First-principles data

With PBEsol on HSE06 geometries, we obtain for Ca on Ga's site next to Mn on Ga's site in wurtzite GaN (space group P63mc) (charge -1, spin 2, about Cs symmetry, nucleus: Ca with 4 N at 2.22 to 2.26 Å, part of the defect, 3.15 Å from the atom with the most spin) a quadrupole coupling eQVzz/h of ⁴³Ca of -0.84 MHz and a net spin on the atom (in its Voronoi cell) of 0.008 electrons.